Computed values

At the r2SCAN+rVV10 level, calcium and hafnium co-doped Al0.75Sc0.25N, rocksalt phase, at 8.33% and 8.33% of the cation sites, respectively (fully relaxed Al28Sc12Hf4Ca4N48 supercell, one special quasi-random structure) shows an effective coordination number of Al of 5.5, a mean bond length of Al of 2.070 Å, an effective coordination number of Sc of 5.8, a mean bond length of Sc of 2.190 Å, an effective coordination number of Ca of 5.8 and a mean bond length of Ca of 2.297 Å.
According to r2SCAN+rVV10, layered hexagonal AlN co-doped with 8.33 cat% Ca and 8.33 cat% Ti, held flat (film constrained in plane to the (0001) net of the wurtzite phase, equibiaxial strain +3%, alloy modeled by one Al40Ca4Ti4N48 SQS) has an effective coordination number of Al of 4.1, a mean bond length of Al of 1.909 Å, an effective coordination number of Ca of 4.8, a mean bond length of Ca of 2.183 Å, an effective coordination number of Ti of 4.6 and a mean bond length of Ti of 1.965 Å.
At the r2SCAN+rVV10 level, indium and gadolinium co-doped AlN, rocksalt phase, at 8.33% and 8.33% of the cation sites, respectively (fully relaxed Al40In4Gd4N48 supercell, one special quasi-random structure) shows an effective coordination number of Al of 5.6, a mean bond length of Al of 2.052 Å, an effective coordination number of Gd of 5.9, a mean bond length of Gd of 2.281 Å, an effective coordination number of In of 5.7 and a mean bond length of In of 2.199 Å.
At the r2SCAN+rVV10 level, layered hexagonal AlN co-doped with 16.7 cat% Mg and 16.7 cat% Hf, held flat (film constrained in plane to the (0001) net of the wurtzite phase, equibiaxial strain +1%, alloy modeled by one Al32Mg8Hf8N48 SQS) shows an effective coordination number of Al of 3.7, a mean bond length of Al of 1.875 Å, an effective coordination number of Mg of 4.2, a mean bond length of Mg of 2.022 Å, an effective coordination number of Hf of 4.4 and a mean bond length of Hf of 2.042 Å.
According to r2SCAN+rVV10, charge-compensated Al-doped tetragonal Hf0.25Zr0.75O2 (P42/nmc) with Al on 12.5% of cation sites and vacancies on 3.12% of O sites (fully relaxed Zr21Hf7Al4O62 supercell, one special quasi-random structure) (remark: the tetragonal cell is distorted, and is tetragonal only on average) has an effective coordination number of Al of 4.3, a mean bond length of Al of 1.826 Å, an effective coordination number of Zr of 6.6, a mean bond length of Zr of 2.143 Å, an effective coordination number of Hf of 6.7 and a mean bond length of Hf of 2.131 Å.
At the r2SCAN+rVV10 level, Pca2₁ Hf0.5Zr0.5O2 with Al on 6.25% and Ta on 6.25% of the cation sites (on a (001) polar-phase template at +2% epitaxial strain, in its own energetically favored orientation, one Hf14Zr14Al2Ta2O64 quasirandom configuration) shows an effective coordination number of Al of 5.8, a mean bond length of Al of 1.967 Å, an effective coordination number of Hf of 6.4, a mean bond length of Hf of 2.122 Å, an effective coordination number of Zr of 6.4 and a mean bond length of Zr of 2.141 Å.
At the r2SCAN+rVV10 level, layered hexagonal AlN co-doped with 4.17 cat% B and 4.17 cat% Y, held flat (fully relaxed Al44B2Y2N48 supercell, one special quasi-random structure) shows an effective coordination number of Al of 4.4, a mean bond length of Al of 1.939 Å, an effective coordination number of B of 3.0, a mean bond length of B of 1.594 Å, an effective coordination number of Y of 4.8 and a mean bond length of Y of 2.172 Å.
At the r2SCAN+rVV10 level, gallium and gadolinium co-doped AlN, rocksalt phase, at 12.5% and 12.5% of the cation sites, respectively (fully relaxed Al36Ga6Gd6N48 supercell, one special quasi-random structure) shows an effective coordination number of Al of 5.5, a mean bond length of Al of 2.046 Å, an effective coordination number of Gd of 5.9, a mean bond length of Gd of 2.294 Å, an effective coordination number of Ga of 5.5 and a mean bond length of Ga of 2.096 Å.